At the DFT (r2SCAN) level, RuPdZnSn (Pmmm) shows an unscreened free-electron (Drude) plasma energy of 4.74 eV, a minimum principal-axis bare plasma energy ħω_p,min of 4.50 eV, a lowest-energy plasmon of 17.69 eV, a solar absorptance α_s (opaque) of 47 %, a daylight transmission at 10 nm thickness of 33 % and a width of the hyperbolic region of 0.00 eV.